Within HSEsol, the In_Ca^0 defect in InCa6O8 (space group Fm-3m) (30-atom cell) is found to have an electronic density of states near the Fermi level (within about 0.4 eV) of 0.296 states/eV per atom.

Within SOGGA, the Al_Ge defect (site 1 of 2) in InCuGe2O6 (space group R3) (1 in 8) is found to have an electronic density of states near the Fermi level (within about 0.4 eV) of 0.661 states/eV per atom.

Within r2SCAN-L, Nb3S4 (space group P6_3/m) is found to have an electronic density of states near the Fermi level (within about 0.4 eV) of 0.447 states/eV per atom.

Within r2SCAN meta-GGA, the V_Sr^0 defect (next to 12 Al, 3 Ca and 1 Sr) in ordered Sr0.75Ca0.25Al2 (space group Cm) (36-atom cell) is found to have an electronic density of states near the Fermi level (within about 0.4 eV) of 0.469 states/eV per atom.

The Ag_Co defect in HfCo2Si2 (space group I4/mmm) (1 in 10) was studied in HSE06 hybrid DFT, where its electronic density of states near the Fermi level (within about 0.4 eV) equals 0.333 states/eV per atom.

Within HSE06 hybrid DFT, the V_Ni^0 defect in CuNi4Sc (space group F-43m) (24-atom cell) (remark: doubtful: the cells may be in different spin or electronic states, so their differences needn't come from the stated change) is found to have an electronic density of states near the Fermi level (within about 0.4 eV) of 0.304 states/eV per atom.

Within DFT-LDA, Pd2CaSrP2 (space group Pmm2) is found to have an electronic density of states near the Fermi level (within about 0.4 eV) of 0.450 states/eV per atom.

Within r2SCAN meta-GGA, the Zr_Pt^0 defect in PdPtZr6 (space group Pm-3) (32-atom cell) is found to have an electronic density of states near the Fermi level (within about 0.4 eV) of 1.129 states/eV per atom.

Within r2SCAN meta-GGA, AlGa3Pd4La2 (space group C222) is found to have an electronic density of states near the Fermi level (within about 0.4 eV) of 0.622 states/eV per atom.

Within optB86b-vdW, the In_Al defect in BiAlLa6 (space group P4/mmm) (1 in 4) is found to have an electronic density of states near the Fermi level (within about 0.4 eV) of 1.268 states/eV per atom.

IrThSi3 (space group I4mm) (under -2% of biaxial strain in the (001) plane (on the ordered crystal's own axes)) was studied in DFT (PBEsol), where its electronic density of states near the Fermi level (within about 0.4 eV) equals 0.397 states/eV per atom.

Mo3ReS6Se2 (space group Pmm2) was studied in GFN1-xTB (tight binding) (remark: doubtful: it relaxed to a cell whose proportions differ from the given one's by over 8%), where its electronic density of states near the Fermi level (within about 0.4 eV) equals 0.252 states/eV per atom.